Q: What does DFT-LDA give for Na₄SeSO₈ in F222?
A: The ΔHf is -1.9 eV/atom.

Q: What does DFT (PBEsol) give for CaSn₃Se₄ in Pm3̄m?
A: The ΔHf is -0.9 eV/atom.

Task: estimate the PBE+D3(BJ) result for TaSnS₂Se₂ in P2/m.
Answer: ΔHf -0.7 eV/atom

Task: estimate the PET-OMat-S (machine-learned potential) result for AgCu₄Al₅ in Cm.
Answer: ΔHf -0.2 eV/atom

Q: What does PBE+D3(BJ) give for BiSb₅Se₃Te₆ in Cm?
A: The ΔHf is -0.2 eV/atom.

Q: What does AM05 give for GeSiAs2O in Cc (remark: doubtful: it includes the strain energy of another functional's geometry)?
A: The ΔHf is -0.5 eV/atom.

Task: estimate the DFT (PBE) result for LaScY₂O₆ in R3.
Answer: ΔHf -3.5 eV/atom

Q: What does SevenNet-0+D3(BJ) (machine-learned potential) give for BST50 in R3m?
A: The ΔHf is -3.2 eV/atom.

Q: What does revPBE give for an isolated sheet of Tl₄H₃F?
A: The ΔHf is -0.1 eV/atom.

Task: estimate the r2SCAN meta-GGA result for TiTaSi₄ in C2/m.
Answer: ΔHf -0.4 eV/atom

Q: What does DFT (PBEsol) give for AgO₄I in I4̄2m (remark: doubtful: it includes the strain energy of another functional's geometry)?
A: The ΔHf is 0.1 eV/atom.

Task: estimate the DFT-LDA result for HfZrNbGeO₈ in P222 (remark: doubtful: it includes the strain energy of another functional's geometry).
Answer: ΔHf -3.1 eV/atom